First-principles data

Task: estimate the DFT-r2SCAN result for SrSeO4 in Pbcn.
Answer: theoretical density 4.58 g cm⁻³, energy above the convex hull of competing phases 231 meV/atom and cohesive energy 4.22 eV atom⁻¹
Experiment gives SrSeO4 (orthorhombic) a density of 4.25 g/cm³ (298 K).

Task: estimate the DFT-r2SCAN result for CaMgPd in Pnma.
Answer: line resistivity at 8 nm linewidth and 300 K (square cross-section, r2SCAN with any spin-orbit coupling correction) 19.9 uOhm cm, τ_Drude (300 K, r2SCAN, SOC-corrected where applicable) 23.9 fs, ρph(77 K) from Ziman's formula (r2SCAN, with any SOC correction) 1.66 uOhm cm, ωp (r2SCAN + SOC correction, if any) 4.57 eV, d ln ρe-ph/dT at room temperature (r2SCAN, SOC-corrected where applicable) 0.360 % per K and resistivity anisotropy ρ_max/ρ_min (r2SCAN, with any spin-orbit correction) 1.37

Q: What does r2SCAN with the gap of HSE06, with independent particles give for CaSc2O4 in Pnma?
A: The extinction coefficient k of the film at 193 nm is 0.21 and the thin-film refractive index (n) at λ = 193 nm is 2.79.

Q: What does DFT-r2SCAN give for Ti3Cu4Al2 in I4/mmm?
A: The shear modulus is 74 GPa and the E-modulus is 187 GPa.